Computed values

Formula & Symmetry & System & Functional & Result \\
\hline
olivine Mn₂GeO₄ & - & at 600 K & r2SCAN+U & lattice thermal conductivity 2.1 W m-1 K-1; k_L (no isotope scattering) 2.1 W m-1 K-1; κ_ph with boundary scattering for 100 nm grains 1.8 W m-1 K-1; phonon thermal diffusivity D_ph 0.66 mm²/s; isochoric heat capacity per unit volume 3.15 MJ/(m³ K); anharmonic linewidth/frequency (heat-capacity-weighted, %) 7.3 \\
Y2VO4(AsO4) & I-4m2 & at 600 K & r2SCAN & κ_L along a 4.2 W m-1 K-1; LTC along the b-axis 4.2 W m-1 K-1; c-axis phonon thermal conductivity k_ph 5.9 W m-1 K-1 \\
ilmenite-type NiMnO₃ & - & at 300 K & r2SCAN+U & lattice thermal conductivity 25 W m-1 K-1; k_L (no isotope scattering) 25 W m-1 K-1; κ_ph with boundary scattering for 100 nm grains 12 W m-1 K-1; phonon thermal diffusivity D_ph 7.9 mm²/s; isochoric heat capacity per unit volume 3.14 MJ/(m³ K); anharmonic linewidth/frequency (heat-capacity-weighted, %) 0.80 \\
Sr2InRuO6 & P21/c & at 300 K & r2SCAN & lattice thermal conductivity 3.6 W m-1 K-1; k_L (no isotope scattering) 3.6 W m-1 K-1; κ_ph with boundary scattering for 100 nm grains 2.7 W m-1 K-1; phonon thermal diffusivity D_ph 1.4 mm²/s; isochoric heat capacity per unit volume 2.59 MJ/(m³ K); anharmonic linewidth/frequency (heat-capacity-weighted, %) 2.9 \\